r2SCAN+rVV10 gives trigonal TiNiYS5 (No. 143) a total magnetic moment per atom of 0.0 μB per atom.
r²SCAN predicts that monoclinic Nb2MgN4 (No. 8) has a total magnetic moment per atom of 0.0 μB per atom.
r²SCAN gives LiSc2O3 (Cmmm) a total magnetic moment per atom of 0.0 μB per atom.
r2SCAN+rVV10 gives LuAg3Br6 (P321) a total magnetic moment per atom of 0.0 μB per atom.